DFT results

With r²SCAN+rVV10, we obtain for MgPdInSb3 (space group P3m1) a ΔH_f of -0.32 eV/atom.
With r²SCAN+rVV10, we obtain for lead fluoride (PbF) (space group No. 166) a density ρ of 9.64 g/cm^3, a decomposition energy (negative if stable) of 527 meV/atom, a cohesive energy of the solid of 3.41 eV/atom and a density of states at the Fermi level of 0.58 per eV per atom.